DFT results

- TaCu3Se3S (R3m, rhombohedral), +1% biaxial strain in the (11-20) plane: PBEsol cell volume per atom 21.8 Å³ per atom
- Al2Ge2O5 (P-3m1, trigonal): rVV10 (remark: without LO-TO splitting) highest-frequency Γ mode without LO–TO splitting 628 cm^-1
- Pt5Te4 (P21/c, monoclinic): TPSS density of states within about 0.4 eV of the Fermi energy 0.371 states/eV per atom
- CuScOSe (Pmm2, orthorhombic): MACE-MPA-0 (machine-learned potential) enthalpy of formation -1.62 eV/atom
- ordered ZnSe0.5Te0.5 (R3m, rhombohedral), +2% uniaxial strain along [0001]: PBEsol average Poisson strain -0.476 %
- Ga2CuInO4 (P-6m2, hexagonal), -1.6% biaxial strain in the (10-10) plane: PBE calculated electronic band gap 0.00 eV
- ordered Ge1.5Si1.5C (P3m1, trigonal): LDA enthalpy of formation 0.46 eV/atom
- InBP2 (R3m), -1.5% biaxial strain in the (10-10) plane: PBE density of states within about 0.2 eV of the Fermi energy 0.068 states/eV per atom, total energy per atom referenced to zero strain 4.920 meV per atom, average in-plane stress (σ_xx + σ_yy)/2 (tensile > 0) -2.775 GPa